Simulation summary

rev-vdW-DF2 gives triclinic Ge4Zn2O4Br3Cl (space group P1, triclinic) a mean electron mass of 0.46 m_e.

WC gives LiAgSO4 (space group I-4) a mean electron mass of 0.80 m_e.

HISS gives a sheet of monoclinic ZrSSe (space group P2/m, monoclinic) (3 layers) a mean electron mass of 0.41 m_e.

HSE06+D3(BJ) gives a sheet of monoclinic ordered HfS1.2Se0.8 (space group C2/m, monoclinic) (1 layer) (remark: doubtful) a mean electron mass of 0.61 m_e.

r2SCAN+D3(BJ)-ATM predicts that monoclinic SrCa5S6 (space group C2/m, monoclinic) (remark: doubtful) has a mean electron mass of 0.42 m_e.

optB88-vdW predicts that monoclinic Cd2Hg2ZnS5 (space group Cm, monoclinic) has a mean electron mass of 0.06 m_e.

r2SCAN+SOC predicts that orthorhombic Cd2ZnSeTe2 (space group Cmc2_1, orthorhombic) has a mean electron mass of 0.10 m_e.

HSE gives tetragonal AgCuAl2Te4 (space group I-42m, tetragonal) a mean electron mass of 0.15 m_e.

DFT-LDA predicts that rhombohedral HfSeH2 (space group R-3m, rhombohedral) has a mean electron mass of 0.45 m_e.

r²SCAN gives orthorhombic Ca2MgSe3 (space group Immm, orthorhombic) (remark: doubtful) a mean electron mass of 0.42 m_e.

GGA-PBEsol gives monoclinic MgZn2HgSeTe3 (space group Pm, monoclinic) a mean electron mass of 0.07 m_e.

HSE12s predicts that monoclinic ordered AlP0.8Sb0.2 (space group Cm, monoclinic) (remark: doubtful) has a mean electron mass of 0.32 m_e.

HISS+SOC gives monoclinic BiSbSe2Te (space group P2_1/m, monoclinic) a mean electron mass of 0.15 m_e.

MS0 gives orthorhombic Li2RaGeTe2Se2 (space group Fmm2, orthorhombic) a mean electron mass of 0.40 m_e.

GGA-PBEsol predicts that tetragonal Li2SeO4 (space group P4_122, tetragonal) has a mean electron mass of 0.78 m_e.

GGA-PBEsol gives In2CrAlO6 (space group R3) a mean electron mass of 0.33 m_e.